DFT results

| Compound | Case | Method | Remark | Initial-state Bader charge of Hf (no core hole) [e] | net Bader charge of the core-ionized hafnium atom, core-hole charge included [e] | Range of initial-state Hf 4f7/2 core-level shifts among like atoms (max − min) [eV] |
|---|---|---|---|---|---|---|
| pristine (-111) facet of m-HfO2 | surface Hf atom (bonded to 6 O, and to F of the adsorbate; 1.0 Å below the adsorbate-free surface's top heavy atom; one of 2 alike) beside the adsorbed product of the step MoF6 → MoF5* + F*, surface coverage 0.76 nm⁻² | r2SCAN on r2SCAN+rVV10 geometries | the product may have lower forms | 2.67 | 2.81 | 0.06 |